HSE06 on r2SCAN geometries run on InGaZnO4 quenched into the amorphous state at 3 K ps⁻¹, nearest metal to an H on metal at an O vacancy holding two H (charge 0) (remark: such values missed their lab check, which had only other elements; a learned potential made the glass; some sites include a lasting rearrangement of the glass) finished: size of the quadrupole coupling C_Q of ¹¹⁵In (mean over 5 sites where that is In) = 303 MHz, size of the quadrupole coupling C_Q of ¹¹⁵In (lowest of 5 sites where that is In) = 163 MHz, size of the quadrupole coupling C_Q of ¹¹⁵In (highest of 5 sites where that is In) = 418 MHz, scatter (1σ) of the size of the quadrupole coupling C_Q of ¹¹⁵In (over 5 sites where that is In) = 106 MHz